* Ag1 Mn2 Ta3 (P4/mmm, no. 123): PET-OMat-S (machine-learned potential) VRH shear modulus G 68.46 GPa, E_Hill 182.7 GPa, elastic modulus C11 333.0 GPa, elastic modulus C12 112.6 GPa, elastic modulus C13 140.6 GPa, elastic modulus C33 220.2 GPa
* Ag7 Co3 (C2/m, no. 12): EAM (force field) VRH shear modulus G 46.63 GPa, E_Hill 125.1 GPa, ν_H 0.342, polycrystalline P-wave velocity 4.385 km/s, v_t (polycrystal) 2.151 km/s, Debye temperature from elastic constants 289.4 K
* Ca1 O3 Sb1 (C2/m, no. 12): DFT (r2SCAN) VRH shear modulus G 49.43 GPa, E_Hill 133.2 GPa, ν_H 0.347, polycrystalline P-wave velocity 6.410 km/s, v_t (polycrystal) 3.099 km/s
* Al2 Nb1 Pt1 W4 (Pm, no. 6): PET-OMAD-S (machine-learned potential) VRH shear modulus G 92.21 GPa, E_Hill 243.5 GPa, ν_H 0.320, polycrystalline P-wave velocity 4.918 km/s, v_t (polycrystal) 2.529 km/s, Debye temperature from elastic constants 338.1 K
* NbAs2 (C2/m), started as C2: DFT-PBEsol VRH shear modulus G 97.79 GPa, E_Hill 237.8 GPa, energy relative to the C2/m phase 0.00 meV per atom, ν_H 0.216, polycrystalline P-wave velocity 5.963 km/s, v_t (polycrystal) 3.588 km/s
* Mg1 O6 Sc2 Sn1 (R3, no. 146): SevenNet-l3i5 (machine-learned potential) VRH shear modulus G 73.53 GPa, E_Hill 190.6 GPa, elastic modulus C11 272.6 GPa, elastic modulus C12 128.0 GPa, elastic modulus C13 96.05 GPa, elastic modulus C33 226.7 GPa
* Ca1 Mg1 Se4 Zn2 (P1, no. 1): MACE-MPA-0 (machine-learned potential) VRH shear modulus G 10.85 GPa, E_Hill 29.15 GPa, Γ-point frequency of the computational cell's topmost phonon branch 269.0 cm^-1, total energy with respect to the Amm2-ordered phase -8.087 meV per atom, ν_H 0.344, polycrystalline P-wave velocity 3.456 km/s
* Y2SO6 (I-42m): MACE-MPA-0 (machine-learned potential) VRH shear modulus G 35.17 GPa, E_Hill 96.49 GPa, elastic modulus C11 185.9 GPa, elastic modulus C12 97.83 GPa, elastic modulus C13 87.94 GPa, elastic modulus C33 209.9 GPa
* Ba1 F1 Sc1 Si1 (P4/nmm, no. 129): DFT-PBEsol VRH shear modulus G 23.71 GPa, E_Hill 60.36 GPa, elastic modulus C11 91.59 GPa, elastic modulus C12 24.06 GPa, elastic modulus C13 32.65 GPa, elastic modulus C33 49.87 GPa
* Cu1 Ge2 La1 Ni1 (I4̄m2, no. 119): MACE-MPA-0 (machine-learned potential) VRH shear modulus G 44.99 GPa, E_Hill 116.4 GPa, elastic modulus C11 169.4 GPa, elastic modulus C12 44.11 GPa, elastic modulus C13 73.01 GPa, elastic modulus C33 129.4 GPa
* Ag1 Mo1 Zr2 (P4/mmm, no. 123): MACE-MPA-0 (machine-learned potential) VRH shear modulus G 35.39 GPa, E_Hill 96.66 GPa, elastic modulus C11 189.3 GPa, elastic modulus C12 95.79 GPa, elastic modulus C13 93.60 GPa, elastic modulus C33 145.7 GPa
* HfPt2SSe5 (Cm): PET-OMAD-S+D3(BJ) (machine-learned potential) (remark: doubtful: it relaxed to a cell whose proportions differ from the given one's by over 8%) VRH shear modulus G 27.62 GPa, E_Hill 71.06 GPa, ν_H 0.286
* Fe3 Ni4 Pt1 (Pmmm, no. 47): PET-OMat-S (machine-learned potential) VRH shear modulus G 81.63 GPa, E_Hill 211.7 GPa, ν_H 0.297, polycrystalline P-wave velocity 5.206 km/s, v_t (polycrystal) 2.798 km/s, Debye temperature from elastic constants 407.5 K
* As1 Ga6 N1 P4 (P3m1, no. 156): BEEF-vdW VRH shear modulus G 40.03 GPa, E_Hill 102.1 GPa, elastic modulus C11 125.2 GPa, elastic modulus C12 61.60 GPa, elastic modulus C13 35.38 GPa, elastic modulus C33 166.3 GPa
* KTaO3 (R-3): DFT-PBEsol VRH shear modulus G 34.97 GPa, E_Hill 91.58 GPa, energy relative to the Pm3̄m phase 46.57 meV per atom, ν_H 0.309, polycrystalline P-wave velocity 4.643 km/s; vs experimental value: KTaO3 (Pm-3m): shear modulus = 124 GPa, Young's modulus = 316 GPa, Poisson's ratio = 0.27
* LaY4AlO9 (Cm): SevenNet-0 (machine-learned potential) VRH shear modulus G 48.82 GPa, E_Hill 127.3 GPa, ν_H 0.304, polycrystalline P-wave velocity 5.775 km/s, v_t (polycrystal) 3.065 km/s, Debye temperature from elastic constants 421.4 K